DFT results

the aqueous reaction H2O + SiH3Br → HBr + SiH3(OH), undissociated molecules at 1 mol/L in pure water, no explicit solvent by LC-ωPBE-D3(BJ)/SMD//B3LYP-D4 (remark: checked against only a few measurements) -> free energy of reaction ΔG<sub>r</sub> (T = 25 °C) 7.1 kJ/mol
MoAl<sub>12</sub> (Im-3), structure optimized with r2SCAN by r2SCAN + SOC -> Sharvin conductance per unit area through the (001) plane 0.333 ×10¹⁵ S/m², Sharvin conductance per unit area through the (110) plane 0.347 ×10¹⁵ S/m², Sharvin conductance per unit area through the (111) plane 0.343 ×10¹⁵ S/m²
one Ar atom on free-standing pristine monolayer InSe by HSE06-D3(BJ) on r2SCAN+rVV10 geometries (remark: r2SCAN+rVV10 missed its lab check on the few such cases measured) -> adsorption energy E<sub>ads</sub> in the physisorbed state (negative when bound) -0.115 eV, relative energy ΔE at the minimum within the pore (free-gas reference) 2.35 eV
zinc-blende SiGe (F-43m), interstitial H, an ordered alloy, charge -1, C3v symmetry, local vibrational mode: the highest of 3, mainly a stretch of Si-H by r²SCAN (remark: rough, as the stretch pulls hard on its neighbours) -> Δω<sub>harm</sub> (H→D at the defect) -409.2 cm⁻¹, harmonic H/D frequency ratio with the defect's H replaced by D 1.399